## TiTaC2 (R3m), (0001) plane strained biaxially by -1%
PET-MAD-S 1.6 (machine-learned potential) results
E(ε) − E(0): 2.819 meV per atom
average in-plane normal stress (+ tensile, − compressive): -3.437 GPa

## BiVC2 (P63mc), +2.4% biaxial strain in the (0001) plane, other dimensions held
PBE+D3(BJ) results
E(ε) − E(0): 16.59 meV per atom
average in-plane normal stress (+ tensile, − compressive): 6.495 GPa

## Ba2LaTaO6 (R-3), (0001) plane strained biaxially by -2%
PET-OMat-S (machine-learned potential) results
E(ε) − E(0): 8.093 meV per atom
average in-plane normal stress (+ tensile, − compressive): -3.787 GPa

## phoenicochroite (CrPb2O5), under uniaxial strain of +1.6% in the [100] direction
DFT (LDA) results
E(ε) − E(0): 0.935 meV per atom
stress along the uniaxial loading direction (positive for tension): 1.218 GPa

## ordered GaAs0.6Sb0.4 (Cm), (001) plane strained biaxially by -1.5%
PET-OMAD-S (machine-learned potential) results
E(ε) − E(0): 3.562 meV per atom
average in-plane normal stress (+ tensile, − compressive): -1.580 GPa

## ordered WSe1.75Te0.25 (P3m1), (0001) plane strained biaxially by -1%
GFN1-xTB (tight binding) results
E(ε) − E(0): 2.412 meV per atom
average in-plane normal stress (+ tensile, − compressive): -2.099 GPa

## TiVO4 (Pnc2), (100) plane strained biaxially by -3.6%
MACE-MPA-0 (machine-learned potential) results
E(ε) − E(0): 27.18 meV per atom
average in-plane normal stress (+ tensile, − compressive): -12.01 GPa

## YIn2N3 (C2/c), -4.5% biaxial strain in the (001) plane
DFT-r2SCAN results
E(ε) − E(0): 71.61 meV per atom
average in-plane normal stress (+ tensile, − compressive): -20.21 GPa

## anti-Ruddlesden-Popper Ca4Sb2O (I4/mmm), +1.6% biaxial strain in the (001) plane
CHGNet 0.3.0 (machine-learned potential) results
E(ε) − E(0): 2.058 meV per atom
average in-plane normal stress (+ tensile, − compressive): 0.986 GPa

## 2H-CuInO2 (P63/mmc), biaxially strained by +3.6% in the (0001) plane, cell otherwise fixed
DFT-PBE results
E(ε) − E(0): 24.41 meV per atom
average in-plane normal stress (+ tensile, − compressive): 7.024 GPa

## CaFCl (P63/mmc), biaxially strained by +2% in the (11-20) plane, cell otherwise fixed
PET-OMAD-S (machine-learned potential) results
E(ε) − E(0): 5.169 meV per atom
average in-plane normal stress (+ tensile, − compressive): 2.236 GPa

## ordered In0.25Ga0.5Al0.25As (P-4m2), under uniaxial strain of -1.2% in the [100] direction
PW91 results
E(ε) − E(0): 1.121 meV per atom
stress along the uniaxial loading direction (positive for tension): -1.159 GPa

## NaH (Fm-3m), +2.4% uniaxial deformation along [001], cell otherwise fixed
DFT (LDA) results
E(ε) − E(0): 1.256 meV per atom
stress along the uniaxial loading direction (positive for tension): 1.244 GPa

## LiNbO3-type MgSiO3, biaxially strained by +2.4% in the (0001) plane, cell otherwise fixed
MACE-MPA-0 (machine-learned potential) results
E(ε) − E(0): 17.55 meV per atom
average in-plane normal stress (+ tensile, − compressive): 12.82 GPa

## PtNiSi2 (Pmc21), +2% uniaxial deformation along [010], cell otherwise fixed
r2SCAN+rVV10 results
remark: doubtful: it includes the strain energy of another functional's geometry
E(ε) − E(0): 12.51 meV per atom

## LiGaVS4 (Imma), (100) plane strained biaxially by +3%
DFT-PBEsol results
remark: doubtful
E(ε) − E(0): 9.686 meV per atom

## Hg2ZnS2Se (P3m1), under uniaxial strain of -1% in the [1-100] direction
PET-OMat-S (machine-learned potential) results
E(ε) − E(0): 0.391 meV per atom
stress along the uniaxial loading direction (positive for tension): -0.481 GPa

## Y3ScO6 (R3), (10-10) plane strained biaxially by +0.5%
DFT (LDA) results
E(ε) − E(0): 0.482 meV per atom
average in-plane normal stress (+ tensile, − compressive): 1.167 GPa

## ordered W0.25Mo0.75N (P-6m2), under uniaxial strain of -4.5% in the [0001] direction
MACE-MPA-0 (machine-learned potential) results
E(ε) − E(0): 49.22 meV per atom
stress along the uniaxial loading direction (positive for tension): -35.21 GPa

## half-Heusler LiZnN, biaxially strained by +1.6% in the (110) plane, cell otherwise fixed
CHGNet 0.3.0 (machine-learned potential) results
E(ε) − E(0): 3.908 meV per atom
average in-plane normal stress (+ tensile, − compressive): 3.546 GPa

## ordered Sc0.75Ga0.25N (R-3m), biaxially strained by -3.6% in the (0001) plane, cell otherwise fixed
MACE-MPA-0+D3(BJ) (machine-learned potential) results
E(ε) − E(0): 54.10 meV per atom
average in-plane normal stress (+ tensile, − compressive): -24.54 GPa

## alpha-Al2O3 (R-3c), (0001) plane strained biaxially by -3.6%
rigid-ion Morse (force field) results
E(ε) − E(0): 43.45 meV per atom
average in-plane normal stress (+ tensile, − compressive): -24.48 GPa

## cubic Rb2SnBr6, (110) plane strained biaxially by +3%
DFT-PBEsol results
E(ε) − E(0): 3.984 meV per atom
average in-plane normal stress (+ tensile, − compressive): 0.627 GPa

## hcp Cu, (10-10) plane strained biaxially by +2.25%
GFN1-xTB (tight binding) results
E(ε) − E(0): 4.161 meV per atom
average in-plane normal stress (+ tensile, − compressive): 1.855 GPa